{"formula": "F9 O3 V4(001) slab", "sg": "C2", "case": "a half-occupied layer of O termination above F, from the bulk band edges", "xc": "r²SCAN+U", "ionization potential [eV]": 7.50}
{"formula": "diamond-cubic Ge", "sg": "Fd-3m", "case": "N on Ge's site next to interstitial F", "xc": "HSE06", "binding energy (positive if they attract) (Fermi level at the valence band's top) [eV]": 1.06, "binding energy (positive if they attract) (Fermi level at mid-gap) [eV]": 1.23, "binding energy (positive if they attract) (Fermi level at the conduction band's bottom) [eV]": 0.49, "binding energy (positive if they attract) (between neutral defects) [eV]": 1.61}
{"formula": "BiCdS2Br", "sg": "C2/m", "case": "interstitial H", "xc": "r²SCAN with HSE06 band edges", "remark": "further charges may be stable", "transition level above valence band (+1/-1) [eV]": 2.18, "transition level below conduction band (+1/-1) [eV]": 0.40}
{"formula": "Bi2 O5 Si1", "sg": "Cmc21", "case": "interstitial O", "xc": "r²SCAN with HSE06 band edges", "remark": "further charges may be stable", "zero phonon line (electron capture at charge -1) [eV]": 2.32, "relaxation energy (electron capture at charge -1) [eV]": 1.39, "mean phonon energy (electron capture at charge -1) [meV]": 59, "classical barrier to nonradiative capture (electron capture at charge -1) [eV]": 0.16, "emission peak if radiative (electron capture at charge -1) [eV]": 0.93, "emission width at 300 K (electron capture at charge -1) [eV]": 0.75}